First-principles data

Compound, Space group, System, Method, Remark, Surface energy [J/m2]
Rb₂PdSe₂, Immm, "(100) face, 3.8 Å film", DFT-LDA, doubtful: it includes the strain energy of another functional's geometry, 0.70
Li₂SrSnSe₄, I4̄2m, "(100) face, 3.5 Å film", PBEsol+D3(BJ), doubtful: it includes the strain energy of another functional's geometry, 0.64